Simulation summary

compound; symmetry; system; functional; remark; result
EI fragmentation Ge(OH)2 + e⁻ → [OH]⁺ + Ge(OH) + 2e⁻ (gas phase); -; -; CCSD(T)//ωB97X-D3(BJ); not checked against measurements; thermochemical threshold Eth(0 K) 17.50 eV
β-Si3N4(0001) slab covered with 6.0 F/nm² and 6.0 NH/nm²; -; etch step (*N)2(*NH)SiF + CH3F(g) → (*N)2SiF2 + *NH(CH3) (CH3F breaking the Si-N back bond (to *NH)), 1.50 nm² cell; r2SCAN+rVV10; charges from the smooth valence density; total Bader charge of the gas-derived atoms in the adsorbed product state -0.42 e
layer-ordered Si-doped m-ZrO2 (P21/c, 12.5% of cations, consecutive cation planes filled in turn normal to the polar phase's a direction); -; stress-free, Zr28Si4O64 cell; LDA; not checked against measurements; "shortest axis of the pseudocubic unit cell 5.059 Å; intermediate pseudocubic lattice parameter 5.097 Å; longest pseudocubic axis 5.254 Å"
zinc-blende GaAs; F-43m; Ti on Ga's site, with the pure elements as reservoirs; rev-vdW-DF2 with HSE06 band edges; not checked against measurements; "formation energy ΔEf with the Fermi level at the center of the bandgap 0.72 eV; stable charge state q at midgap EF 1 e"
hydroxylated (-111) surface of monoclinic HfO2 with 2.3 terminal and 2.3 bridging OH groups per nm²; -; "O atom (bonded to H and C, and to Hf of the surface; donating an H bond to O) of intact adsorbed MeOH, coverage 0.76 per nm²"; HSE06 ΔSCF on r2SCAN+rVV10 geometries; not checked against measurements; O 1s BE shift from O bonded to H and C in methanol vapor -1.10 eV
Be-doped m-Hf0.5Zr0.5O2 (P21/c), 9.38 cat% Be, with 4.69% compensating O vacancies; -; stress-free, one quasi-random Zr15Hf14Be3O61 cell; r2SCAN+rVV10; -; "crystallographic density 7.307 g cm⁻³; effective polar vibrational mode frequency 356 cm^-1"
gas-phase dissociation W(CO)4(NCMe) → W(CO)3(NCMe) + CO; -; NCMe: acetonitrile; r2SCAN-D4//ωB97X-D3(BJ); not checked against measurements; bond dissociation energy (BDE) at 0 K 2.02 eV
the gas-phase dissociative ionization e⁻ + MoHCl → MoH⁺ + Cl + 2 e⁻; -; -; CCSD(T)//ωB97X-D3(BJ); not checked against measurements; thermochemical threshold Eth(0 K) 11.50 eV